Ta2Mn2Cr3Ru (#47) was studied in MACE-MPA-0 (machine-learned potential), where its G_Hill equals 97.17 GPa, its Young's modulus (Voigt–Reuss–Hill average) equals 250.4 GPa, its Poisson's ratio (Voigt–Reuss–Hill average) equals 0.288, its aggregate compressional wave velocity VP equals 5.528 km/s, its polycrystalline transverse sound velocity equals 3.015 km/s and its θD^el equals 413.9 K. Mg2STe (#115) was studied in GGA-PBEsol, where its relative energy vs. I-42d ordering equals 24.48 meV atom⁻¹.